Computed values

crystal  symmetry  system  method  remark  result
ClO₃PbV  Pnma, no. 62  F_O defect  the study of a defect in HSE06 (on r2SCAN+rVV10's structures)  -  HSE06 energy separation between the deepest defect level and the nearest band edge 0.94 eV; impurity donor depth below the bottom of the conduction band with the HSE06 hybrid functional 0.94 eV
AsBa₈Bi₃Se₂  C2, no. 5  -  DFT-r2SCAN  -  theoretical E_gap 1.19 eV
potassium platinum telluride K₂PtTe₂  Immm, no. 71  -  r2SCAN+rVV10  -  elastic shear modulus 13 GPa; tensile modulus 33 GPa
aluminum vanadium oxide Al₄V₂O₉  P3̄c1, no. 165  -  r2SCAN+U  -  average volume per atom 9.1 Å^3/atom
As₂Ge₂La₅  P3̄m1, no. 164  -  r2SCAN+D4  -  volumetric mass density 5.49 g/cc; energy relative to the most stable decomposition products 131 meV/atom; density of states at the Fermi energy 0.29 per eV per atom
CaNi2O4  Cmcm  -  DFT-r2SCAN  -  elastic shear modulus 82 GPa; tensile modulus 214 GPa
lanthanum hafnium niobium nitride LaHf₂NbN₄  R3̄m, no. 166  -  DFT-PBEsol  -  theoretical E_gap 0.00 eV
hafnium zirconium carbide HfZrC₂  I4₁/amd, no. 141  -  DFT-r2SCAN  -  total magnetic moment per atom 0.00 μ_B/atom
nickel oxide Ni₉O₁₄  C2, no. 5  -  r2SCAN+U  -  ΔH_f -0.89 eV atom⁻¹
scandium oxide Sc₂₀O₁₉  I4/m, no. 87  (001) facet  r2SCAN+rVV10  -  surface formation energy 1.34 J m-2
Al2ZrSn4O13  P2/m  -  DFT-HSE06  -  theoretical minimum direct band gap 3.08 eV; theoretical E_g (with SOC) 3.09 eV; volumetric mass density 5.86 g/cc; energy relative to the most stable decomposition products 42 meV/atom
intermetallic SrMg₂Ir  Cmcm, no. 63  -  DFT-r2SCAN  -  average volume per atom 24.2 Å^3/atom
ScHf2N2  Immm  -  DFT-r2SCAN  -  volumetric mass density 10.17 g/cc; energy relative to the most stable decomposition products 128 meV/atom; cohesive energy of the solid 6.86 eV atom⁻¹; density of states at the Fermi energy 0.46 per eV per atom
titanium telluride Ti₂Te₃  R3̄, no. 148  -  r2SCAN+rVV10  the magnetic order is undecided  largest site-resolved magnetic moment 0.81 μB; μ_0M 0.08 T; absolute spin polarisation at the Fermi level 0.00 %; energy advantage of parallel spin alignment over the best alternative arrangement 3 meV per magnetic atom
alpha-Na₂S₂(112̄0) surface  -  -  r2SCAN+rVV10  may be polar  surface formation energy 0.54 J m-2
MoO₆Te  C2/c, no. 15  -  r2SCAN+U  -  elastic shear modulus 94 GPa; tensile modulus 202 GPa
AlO₆SbTe  P312, no. 149  -  r2SCAN+D4  -  average volume per atom 11.4 Å^3/atom
BiP9  P21/m  (010) surface  DFT-r2SCAN  -  valence band maximum below the vacuum level 5.79 eV
O₃SbSc  Pnma, no. 62  -  HSE06+D3  -  theoretical E_gap 2.89 eV
AsB₂P(100) surface  I4̄2d, no. 122  -  r2SCAN+rVV10  -  valence band maximum below the vacuum level 5.28 eV
TlGeCl3  Pna21  -  r2SCAN+rVV10  -  average volume per atom 28.6 Å^3/atom
Sc15WRu8OsPt7  R3m  -  DFT-r2SCAN  -  volumetric mass density 10.02 g/cc; cohesive energy of the solid 6.10 eV atom⁻¹; density of states at the Fermi energy 0.347 per eV per atom
barium strontium bismuth bromide BaSr₂BiBr₃  P4/mmm, no. 123  Hᵢ defect  r2SCAN, against HSE06's band edges  -  position of the defect's donor level below E_CBM 1.41 eV; E_A − E_V 0.30 eV; depth of the deepest CTL from the closest band edge 0.30 eV; formation energy of H_i⁺ at the VBM 1.30 eV
L12 Pt3In  Pm-3m  -  DFT-r2SCAN  -  total magnetic moment per atom 0.00 μ_B/atom
silver cadmium indium selenide AgCdInSe₃  Cm, no. 8  Va_Ag⁰ defect, at the Ag-rich extreme  r2SCAN+rVV10  -  E_f 0.52 eV
CdN₂Si  Pna2₁, no. 33  -  r2SCAN+rVV10  -  K_0 195 GPa
calcium mercury fluoride CaHgF₄  P4/mmm, no. 123  -  DD-RSH-CAM with spin-orbit coupling  -  theoretical E_gap 7.34 eV
lanthanum indium nitride La₅InN₄  P6₃/mmc, no. 194  (101̄8) facet  DFT-r2SCAN  -  surface formation energy 0.93 J m-2
Ba3V6O17(O2)  P1  gap: G0W0  G₀W₀@r2SCAN  -  theoretical G0W0 direct quasiparticle gap 4.06 eV
strontium iron tungsten oxide Sr₈Fe₇WO₂₄  Pm3̄m, no. 221  -  r2SCAN+U  -  ΔH_f -2.37 eV atom⁻¹
O₇TeV₂(001) surface  P2₁2₁2₁, no. 19  -  DFT-r2SCAN  -  surface formation energy 0.07 J m-2
lead cadmium bromide PbCdBr₄  P2/c, no. 13  -  DFT-HSE06  -  theoretical E_gap 3.47 eV